First-principles data

SevenNet-0 (machine-learned potential) run on MoVB2 (Amm2) finished: wavenumber of the lowest-lying optical phonon at the Brillouin zone centre (negative if imaginary) = 150.6 cm⁻¹